Simulation summary

According to DFT-LDA, an atomically thin sheet of δ-GaSe in No. 186 (1L nanosheet) has a cleavage energy of 0.15 J m⁻².
At the PET-MAD-S 1.6 (machine-learned potential) level, the (10-10) surface of TaNbC2 in R-3m (5.5 Å film) shows an E_surf of 3.55 J m⁻².
At the DFT (PBEsol) level, the (100) surface of RbAlO2 in Pna21 (8.5 Å film) shows an electron affinity (EA) of 0.70 eV.
According to SevenNet-0 (machine-learned potential), an atomically thin sheet of Ta₂NbVTeSe₇ has an E_mix (reference: Ta₂Nb₂TeSe₇ and Ta₂V₂TeSe₇ sheets of the same type) of -5.717 meV/atom.